DFT results

## an O vacancy in amorphous In-Ga oxide (In:Ga = 1:1), mean over sites, Fermi level at the conduction band minimum, against ½O2
HSE06 hybrid DFT results
remark: a learned potential made the glass; not checked against measurements; some of its traps are shallow in r2SCAN, and may ionise in a larger cell
formation energy in charge state 0: 3.56 eV

## COOH adsorbed on ethylbenzene-precovered Ru(0001) (1.3 PhEt/nm²), 1.59 nm² cell, PhEt: ethylbenzene
optB88-vdW//rev-vdW-DF2 results
remark: the same calculation in rev-vdW-DF2 missed its lab check on clean surfaces
E_form (ref. H2O(g), CH4(g), H2(g)): 0.67 eV